DFT results

Q: What does HSE06+D3(BJ) give for orthorhombic PbH3BrClF in Pnma?
A: The theoretical smallest direct gap is 4.017 eV and the hole mass (harmonic mean over directions) is 2.480 m_e.

Q: What does r²SCAN+rVV10 give for hexagonal BP in P6_3/mmc (+1.5% (0001) biaxial strain)?
A: The lattice constant a is 3.247 Å, the lattice constant c is 7.903 Å, the density is 1.923 g/cm³, the mean distance to the nearest neighbour is 1.875 Å, the shortest distance from P to its first shell of neighbours is 1.875 Å and the longest distance from P to its first shell of neighbours is 1.875 Å.
Experiment gives unstrained BP (F-43m) a density of 2.9 g/cm³.

Q: What does HSE06 give for cubic Ru3Ga in Pm-3m?
A: The theoretical band gap is 0.00 eV.

Task: estimate the PBEsol result for hexagonal Ti6PdSe2 in P-62m (constrained to the Zr6PdSe2 lattice).
Answer: bulk modulus 46 GPa

Task: estimate the PBEsol result for tetragonal Ti5Mg4 in I4/mmm.
Answer: formation energy 0.17 eV/atom

Q: What does HSE06+D3 give for monoclinic C7H8N4Te in P2_1 (pressurized to 3 GPa)?
A: The mean electron effective mass is 2.83 m_e.

Q: What does r²SCAN give for tetragonal CaAu3Ga in I4mm?
A: The formation energy is -0.55 eV/atom.

Task: estimate the HSE06 result for orthorhombic AgSbTe2 in Cmmm (constrained to the AuSbTe2 lattice).
Answer: density of states within about 0.2 eV of the Fermi level 0.233 states/eV per atom